DFT results

crystal & system & functional & remark & result \\
\hline
low-density amorphous InGaZnO$_4$ (4.75 g/cm³) & In atom (with a share of the trapped electrons; neighbours O at 2.13 and 2.42 Å; nearest metal Zn at 3.34 Å; 2.55 Å from the defect) at interstitial H (charge -1; as a hydroxyl; nearest metals Zn at 2.4 Å, In at 2.6 Å, In at 2.6 Å, In at 2.9 Å and Zn at 3.2 Å) & HSE06 on r2SCAN geometries & such values missed their lab check, which had only other elements; a learned potential made the glass; it may ionize in a larger cell; metals trap two of the electrons, and in HSE06 such forms are almost never as stable as charge +1 & ¹¹⁵In NQCC (C_Q) -453 MHz; EFG tensor asymmetry 0.48 \\
SiO2 on Si(111) & O atom (bonded to 2 Si at 1.60 to 1.75 Å with an angle of 116°; 2.3 Å from the defect's centre; 1.0 Å into the amorphous SiO2 from the interface) at interstitial H (charge -1; 0.6 Å into the amorphous SiO2 from the interface) in a stack & r2SCAN ΔSCF on HSE06 geometries & atoms' shifts narrowly missed their lab check; one small model of the interface & O 1s CLS vs. the same atom with the defect absent -1.51 eV \\
V_O in amorphous In-Ga-Zn-O (In:Ga:Zn = 2:1:1 at. ratio) & E$_F$ at the CBM, referenced to ½O$_2$ & DFT-r2SCAN & a learned potential made the glass; not checked against measurements & sample-to-sample σ of the lowest-site formation energy plus long-range migration barrier, q = +2 0.21 eV \\
Si(NH$_2$)$_3$–NHBH$_2$ + H$_3$O⁺(aq) (Si–N acid hydrolysis, SiBN cluster model) & 3 additional explicit water molecules, 1 M etchant, associative mechanism & r2SCAN-D4/SMD//B3LYP-D4 & this method missed its lab check & reactant-complex free energy at 25 °C, referenced to the free reactants -21.6 kJ mol⁻¹; ΔG‡(TS1) vs. separated reactants (Si–O formation, 25 °C) -2.0 kJ mol⁻¹; Gibbs free energy of the first intermediate (adduct) relative to the separated reactants at 25 °C -31.6 kJ mol⁻¹; Gibbs free energy change from the isolated reactants to the second transition state (involving 3 H transfers) at 25 °C -18.5 kJ mol⁻¹; ΔG(separated reactants → adduct Int2) at 25 °C -84.9 kJ mol⁻¹; relative Gibbs energy of transition state 3 (Si-O formation and 2 H transfers, separated reactants = 0, 25 °C) -31.0 kJ mol⁻¹ \\
InP (F-43m) with S on 3.7% of the P sites (7.3×10²⁰ cm⁻³) & periodic array of neutral dopants, at the undoped r2SCAN+rVV10 lattice, no spin-orbit coupling & LAK on r2SCAN geometries & the same calculation in HSE06 missed its lab check & increase in the optical gap ΔE$_g$,opt (undoped host, rigid bands, equal electron density) 0.924 eV; rigid-band electron optical effective mass of the undoped host at equal carrier density 0.302 m_e; unscreened plasmon energy of the undoped host at matched electron density in the rigid-band approximation (RBA) 1.82 eV \\
the reaction Al(CH3)F* → Al(CH3)* + F* on Mo(321) & - & RPBE//rev-vdW-DF2 & this method puts whole depositions too far uphill & energy of reaction with all species adsorbed separately -0.26 eV \\
gaseous FeCpH & name: (cyclopentadienyl)hydridoiron & ωB97X-D3(BJ) & - & energy of zero-point vibrations 2.421 eV \\
fluorine-passivated β-Ga$_2$O$_3$(010) with 11.6 fluorine atoms per nm² & reaction Ga* + 3 F* + Hacac(g) → Ga vacancy + GaF2(acac)(g) + HF(g) at a top Ga atom (originally bonded to 3 F and 2 O), 1.37 nm² surface cell & rev-vdW-DF2//r2SCAN+rVV10 & r2SCAN+rVV10 missed its lab check on which materials etch; the surface is metastable, as it has a lower form & overall reaction energy per removed atom 3.07 eV \\